DFT results

crystal	space group	case	method	remark	result
WMoB4	P-6m2	-	RPBE	-	density of states within about 0.4 eV of the Fermi energy 0.274 states/eV per atom
Ta2NbC3	Immm	-	PBE	-	density of states within about 0.4 eV of the Fermi energy 0.334 states/eV per atom
SrLaSi4	P2/c	-	PBEsol	-	density of states within about 0.4 eV of the Fermi energy 0.375 states/eV per atom
ZrTi3N4	Pm-3m	neutral zirconium vacancy, calculated in a cell of 32 atoms	LAK	-	density of states within about 0.4 eV of the Fermi energy 0.400 states/eV per atom
PbSi3	R3m	P substituting for Si (next to 3 Pb and 1 Si), 1 in 21	PBEsol	doubtful	density of states within about 0.4 eV of the Fermi energy 0.192 states/eV per atom
YScB4	Pmmm	-	r²SCAN	-	density of states within about 0.4 eV of the Fermi energy 0.288 states/eV per atom; alloy formation enthalpy from the P6/mmm parent compounds ScB2 and YB2 28.35 meV atom⁻¹
Ag3Zn3Ga2	Amm2	Al substituting for Zn (site 1 of 2), 1 in 12	PW91	-	density of states within about 0.4 eV of the Fermi energy 0.257 states/eV per atom
LiMg2Ag3	P-3m1	-	LDA	-	density of states within about 0.4 eV of the Fermi energy 0.296 states/eV per atom; max. Γ phonon freq. (computed cell) 364.9 cm^-1; alloy formation enthalpy from the Pm-3m parent compounds MgAg and LiAg 3.457 meV atom⁻¹
vanadium diselenide (VSe2)	P-3m1	arsenic substitutional on selenium, +1.5% biaxial strain in the (0001) plane, 1/16 doping	PBE+D3(BJ)	-	density of states within about 0.4 eV of the Fermi energy 0.648 states/eV per atom; spin polarization near the Fermi level -0.82 %; maximum site-projected spin moment 0.721 μ_B
Fe2CoPt2Ni3	C2/m	-	r2SCAN+rVV10	-	density of states within about 0.4 eV of the Fermi energy 0.542 states/eV per atom; spin polarization near the Fermi level -49.64 %; maximum site-projected spin moment 3.304 μ_B
Cu2OSe	P-4m2	F substituting for O, 25% F	rSCAN	-	density of states within about 0.4 eV of the Fermi energy 0.393 states/eV per atom
MgZrInC	P-6m2	neutral zirconium vacancy, calculated in a cell of 32 atoms	rev-vdW-DF2	-	density of states within about 0.4 eV of the Fermi energy 0.400 states/eV per atom
epsilon-tantalum nitride	P-62m	carbon substitutional on nitrogen, 1/18 substitution	PBE	-	density of states within about 0.4 eV of the Fermi energy 0.088 states/eV per atom
Zr2Ta5C7	C2/m	-	PBEsol	-	density of states within about 0.4 eV of the Fermi energy 0.286 states/eV per atom
Ni3Cu3Sn2	Pm	-	r²SCAN	-	density of states within about 0.4 eV of the Fermi energy 0.494 states/eV per atom
Ga4Sb3P	P-43m	lead substitutional on gallium, 1/16 substitution	PBEsol	-	density of states within about 0.4 eV of the Fermi energy 0.129 states/eV per atom
TiPdZn2	P4/mmm	-	PBEsol	-	density of states within about 0.4 eV of the Fermi energy 0.761 states/eV per atom
Si5C	P3m1	phosphorus substitutional on carbon, 1/4 substitution	PBEsol	-	density of states within about 0.4 eV of the Fermi energy 0.117 states/eV per atom
Hf3Zr2N5	R-3m	oxygen substitutional on nitrogen (site 1 of 3), 20% O-doped	r²SCAN	-	density of states within about 0.4 eV of the Fermi energy 0.323 states/eV per atom
NbSnPtSe6	-	sheet	LDA	-	density of states within about 0.4 eV of the Fermi energy 0.385 states/eV per atom
AuNi3Sn4	P2/m	-	r²SCAN	-	density of states within about 0.4 eV of the Fermi energy 0.446 states/eV per atom
Ba2CuHgS4	P4/mmm	selenium substitutional on sulfur (5-fold site), 1/16 substitution	PBEsol	doubtful	density of states within about 0.4 eV of the Fermi energy 0.118 states/eV per atom
TaMoN2	P-6m2	neutral molybdenum vacancy, calculated in a cell of 36 atoms	PBEsol	-	density of states within about 0.4 eV of the Fermi energy 0.208 states/eV per atom
IrPtPd2Si4	Pm	Cd substituting for Pd (next to 2 Pd, 2 Pt and 6 Si), 12.5% Cd	PBEsol	-	density of states within about 0.4 eV of the Fermi energy 0.243 states/eV per atom